DFT results

We ran r²SCAN+rVV10 on the point defect Bi_Se (next to 3 Ti) in HfTiSe₄ (P-3m1) (1/16 substitution) (remark: doubtful: the average over energy may be far from the value at the Fermi level itself, and can even change the other way) and found that its mean density of states in a window of roughly ±0.4 eV centred on EF is 0.276 states/eV per atom.
When the neutral point defect V_O (next to 4 Zn) in CdZn₂O₃ (P3m1) (supercell size: 24 atoms, reference: pure elements) is calculated with MACE-MPA-0+D3(BJ) (machine-learned potential), the formation energy E_f is 4.39 eV.
We ran GGA-PBE on GaAl₂Sb₃ (Imm2) and found that its atomic volume is 30.2 Å3/atom.
We ran WC on the elemental thallium(11-20) surface (P6₃/mmc) (d_slab = 8.6 Å) (remark: doubtful: it includes the strain energy of another functional's geometry) and found that its surface formation energy is 0.40 J/m2. When Tl (phase not stated) is measured, the mean surface energy is 0.562 J/m² (525 to 559 K).